Computed values

DFT-PBEsol gives Au₂GaGe₂ (space group Cmc2₁) (on the lattice of Au2GaSn2) a nearest-neighbor distance averaged over all atoms of 2.657 angstrom and an average distance from the Ge site to its first coordination shell of 2.816 angstrom.